Task: estimate the PBEsol result for neutral antisite N on the C sublattice (NC) (next to 3 Hf and 3 Zr) in Zr$_{2}$Hf$_{2}$C$_{3}$N in No. 166 (32-atom host supercell).
Answer: density of states within about 0.4 eV of the Fermi level 0.188 states/eV per atom

Task: estimate the PBEsol result for WAl12 in Im-3.
Answer: density of states within about 0.4 eV of the Fermi level 0.317 states/eV per atom

Task: estimate the PBE result for a substitutional Ga impurity at the Mg site (GaMg) in Cu$_{3}$MgS$_{2}$Se$_{2}$ in No. 156 (1 out of 4).
Answer: density of states within about 0.4 eV of the Fermi level 0.580 states/eV per atom

Task: estimate the LAK result for a substitutional Bi impurity at the Nb site (BiNb) (next to 6 N) in Nb$_{2}$TaCN$_{2}$ in No. 156 (1 out of 8).
Answer: density of states within about 0.4 eV of the Fermi level 0.380 states/eV per atom

Q: What does BLYP give for Ti$_{2}$Ba$_{2}$S$_{5}$O in No. 139?
A: The density of states within about 0.4 eV of the Fermi level is 0.296 states/eV per atom.

Task: estimate the PBE result for a substitutional Sn impurity at the Si site (SnSi) in SiMoN$_{2}$ in No. 156 (Sn doping level: 11.1%).
Answer: density of states within about 0.4 eV of the Fermi level 0.149 states/eV per atom

Task: estimate the r2SCAN+D3(BJ) result for a substitutional Sb impurity at the vanadium site (Sb$_{\mathrm{V}}$) in VMoS$_{4}$ in No. 187 (1 out of 4).
Answer: density of states within about 0.4 eV of the Fermi level 0.128 states/eV per atom, spin polarisation near the Fermi level 23.14 %, net spin moment of the cell 3.868 μB and largest spin moment on one atom 1.271 μB

Q: What does PBEsol give for a substitutional W impurity at the vanadium site (W$_{\mathrm{V}}$) in VTiSi$_{2}$ in No. 47 (W doping level: 12.5%)?
A: The density of states within about 0.4 eV of the Fermi level is 0.676 states/eV per atom.

Q: What does rSCAN give for a substitutional Nb impurity at the W site (NbW) in Mo$_{2}$W in No. 164 (25% Nb doping, in-plane biaxial strain of +1.2%, (0001) orientation (pseudocubic {111}))?
A: The density of states within about 0.4 eV of the Fermi level is 0.522 states/eV per atom.

Task: estimate the PBE result for a substitutional S impurity at the N site (SN) (next to 1 Cr and 3 Fe) in FeCrN$_{2}$ in No. 156 (S doping level: 25%).
Answer: density of states within about 0.4 eV of the Fermi level 0.697 states/eV per atom, spin polarisation near the Fermi level -13.77 %, net spin moment of the cell 3.962 μB and largest spin moment on one atom 1.636 μB

Q: What does WC give for the neutral Cu vacancy (VCu) in CuAl in No. 123 ((001)-oriented, in-plane biaxial strain of +1.5%, supercell size 32 atoms)?
A: The density of states within about 0.4 eV of the Fermi level is 0.300 states/eV per atom.

Q: What does PBEsol give for a substitutional Hf impurity at the Dy site (HfDy) in half-Heusler NiDySb (Hf doping level: 25%) (remark: doubtful)?
A: The density of states within about 0.4 eV of the Fermi level is 1.295 states/eV per atom.

Task: estimate the PBEsol result for Ni$_{3}$O$_{4}$ spinel.
Answer: density of states within about 0.4 eV of the Fermi level 0.625 states/eV per atom

Q: What does r2SCAN+rVV10+SOC give for a substitutional Br impurity at the Te site (BrTe) in SnSiTe in No. 129 (1 out of 8)?
A: The density of states within about 0.4 eV of the Fermi level is 0.360 states/eV per atom.

Q: What does PBEsol give for neutral antisite Ge on the Si sublattice (GeSi) (next to 3 Mo, 5 Si and 2 W) in MoW$_{2}$GeSi$_{5}$ in No. 8 (27-atom host supercell)?
A: The density of states within about 0.4 eV of the Fermi level is 0.158 states/eV per atom.

Q: What does LDA give for a substitutional Sn impurity at the Bi site (SnBi) in CdGeBi$_{2}$ in No. 115 (Sn doping level: 25%)?
A: The density of states within about 0.4 eV of the Fermi level is 0.437 states/eV per atom.

Q: What does r2SCAN+rVV10 give for a substitutional S impurity at the N site (SN) in NbZrCN in No. 160 (S doping level: 14.3%)?
A: The density of states within about 0.4 eV of the Fermi level is 0.322 states/eV per atom.

Q: What does PBE give for Nb$_{2}$CO in No. 189?
A: The density of states within about 0.4 eV of the Fermi level is 0.222 states/eV per atom.

Task: estimate the PBE result for pyrite-type PdSb$_{2}$.
Answer: density of states within about 0.4 eV of the Fermi level 0.374 states/eV per atom

Q: What does r²SCAN give for a substitutional Hf impurity at the W site (HfW) (site 1 of 2) in MoW$_{3}$Si$_{8}$ in No. 10 (1 out of 6)?
A: The density of states within about 0.4 eV of the Fermi level is 0.214 states/eV per atom.

Task: estimate the r²SCAN result for neutral antisite Se on the S sublattice (SeS) (site 1 of 3) in WNbS$_{3}$Se in No. 156 (24-atom host supercell).
Answer: density of states within about 0.4 eV of the Fermi level 0.360 states/eV per atom

Q: What does vdW-DF-cx give for RuTiSr$_{2}$O$_{6}$ in No. 123?
A: The density of states within about 0.4 eV of the Fermi level is 0.377 states/eV per atom.

Task: estimate the PBEsol result for TaV3Nb2N6 in P-6.
Answer: density of states within about 0.4 eV of the Fermi level 0.258 states/eV per atom and energy of mixing from Ta2NbN3 and V2NbN3 in the P-62m structure -3.661 meV/atom

Q: What does r²SCAN give for the neutral N vacancy (VN) (site 4 of 4) in Hf$_{8}$N$_{5}$ in No. 115 (26-atom host supercell)?
A: The density of states within about 0.4 eV of the Fermi level is 0.403 states/eV per atom.

Q: What does LDA give for a neutral Ti vacancy in TiNbRu2 in P4/mmm (32-atom cell)?
A: The density of states within about 0.4 eV of the Fermi level is 0.598 states/eV per atom.

Task: estimate the r2SCAN+rVV10+SOC result for a substitutional Ta impurity at the Hf site (TaHf) in SnNbHfS$_{6}$ in No. 156 (1 out of 4).
Answer: density of states within about 0.4 eV of the Fermi level 0.304 states/eV per atom

Task: estimate the PBEsol result for VCo2Sn in Fm-3m.
Answer: density of states within about 0.4 eV of the Fermi level 1.099 states/eV per atom, spin polarisation near the Fermi level 24.46 % and largest spin moment on one atom 1.014 μB

Task: estimate the r²SCAN result for ZnMnS$_{2}$ in No. 123.
Answer: density of states within about 0.4 eV of the Fermi level 0.189 states/eV per atom, spin polarisation near the Fermi level 19.30 % and largest spin moment on one atom 4.133 μB

Task: estimate the PBEsol result for a substitutional S impurity at the C site (SC) in TaTiC$_{2}$ in No. 166 (S doping level: 25%).
Answer: density of states within about 0.4 eV of the Fermi level 0.556 states/eV per atom

Q: What does PBE give for Cd substituting for Pd in PdPt3 in Pm-3m (25% Cd) (remark: doubtful)?
A: The density of states within about 0.4 eV of the Fermi level is 1.358 states/eV per atom.

Task: estimate the r²SCAN result for 312 MAX phase Ti$_{3}$C$_{2}$Ge.
Answer: density of states within about 0.4 eV of the Fermi level 0.305 states/eV per atom

Q: What does LAK give for a neutral C self-interstitial (C$_{\mathrm{i}}$) in AlNbTiC in No. 164 (32-atom host supercell)?
A: The density of states within about 0.4 eV of the Fermi level is 0.345 states/eV per atom.